Simulation summary

r²SCAN gives Rh4Sr3Sb4 [I-43m] a size of the spin moment per rhodium atom with spin-orbit interaction included of 0.33 μB and a total spin mag. moment incl. SO coupling of 1.85 μB per formula unit.
r2SCAN+rVV10 predicts that Tl3Ba2PaS6 [C2/m] has an effective mass of electrons at an angle of 5° to the crystallographic a axis of 13 m0 and a b-axis electron effective mass of 15 m0.
r²SCAN gives SnNiOS [P-1] a C11 of 94.3 GPa, a C12 of 35.7 GPa, a C13 of 17.2 GPa, a C22 of 99.8 GPa, a C23 of 31.8 GPa and a C33 of 35.7 GPa.
r2SCAN+rVV10 predicts that ScBiSe [P4/nmm] has an interband part of Im ε(ω) at a photon energy of 0.5 eV of 10, an interband part of Im ε(ω) at a photon energy of 0.75 eV of 18, an interband part of Im ε(ω) at a photon energy of 1 eV of 10, an interband part of Im ε(ω) at a photon energy of 1.25 eV of 13, an interband part of Im ε(ω) at a photon energy of 1.5 eV of 19 and an interband part of Im ε(ω) at a photon energy of 2 eV of 9.8.
r2SCAN+rVV10 predicts that HgC4N2H4Br2 [Imma] has a band gap pressure coefficient of -206 meV/GPa, a calculated derivative of the band gap with respect to ln V of 3.36 eV, a calculated direct band gap deformation potential ∂Eg,dir/∂ln V of 2.98 eV and a bulk modulus −V(∂P/∂V) of 16.3 GPa.
r²SCAN gives In2YCa [P4/mmm] an interband part of Im ε(ω) at a photon energy of 0.5 eV of 12, an interband part of Im ε(ω) at a photon energy of 0.75 eV of 22, an interband part of Im ε(ω) at a photon energy of 1 eV of 22, an interband part of Im ε(ω) at a photon energy of 1.25 eV of 21, an interband part of Im ε(ω) at a photon energy of 1.5 eV of 23 and an interband part of Im ε(ω) at a photon energy of 2 eV of 27.
r²SCAN predicts that Rh4HfSc3 [R-3m] has a calculated E_gap of 0.0 eV.
r2SCAN+rVV10 shifted to the HSE06 gap predicts that ULiRb2Se4 [P2/m] has a calculated onset–gap separation (E_onset − E_gap) of 0.02 eV, a lowest photon energy with direct absorption coefficient α_dir ≥ 10 μm⁻¹ of 2.47 eV, a direct absorption coefficient at 589 nm of 1.2 per μm and an ideal solar conversion efficiency of a 0.5 micron thick PV cell without phonon-assisted absorption of 23.9 %.